{"compound": "Cu12Sn3Sb", "space_group": "No. 25", "method": "MACE-MPA-0 (machine-learned potential)", "remark": "without LO-TO splitting", "top zone-centre optical mode [cm^-1]": 190}
{"compound": "LaYTa2O8", "space_group": "C2", "system": "+1.5% biaxial strain in the (001) plane", "method": "DFT (r2SCAN)", "energy difference ΔE with respect to the unstrained lattice [meV per atom]": 3.536, "average in-plane stress (σxx + σyy)/2 (tensile > 0) [GPa]": 2.705}
{"compound": "Be2SbI", "space_group": "No. 156", "method": "DFT-LDA", "hole eff. mass (directional harmonic avg.) [mₑ]": 0.376}
{"compound": "Be2CuZnAl2", "space_group": "No. 6", "method": "DFT (PBE)", "near-Fermi-level density of states (DOS, window half-width ≈ 0.4 eV) [states/eV per atom]": 0.248}